Simulation summary

Q: What does RPBE//rev-vdW-DF2 give for the reaction Rh(C2H4)2(acac)* → Rh(CH3C(O)CHC(CH2)O)(C2H4)2* + H* on Rh(211) precovered with 1.7 acac per nm² (1.78 nm² cell, acac: acetylacetonate) (remark: it binds differently on the clean surface)?
A: The transition-state destabilization relative to the clean surface, both energies referenced to the gas (positive = less stable) is 2.28 eV.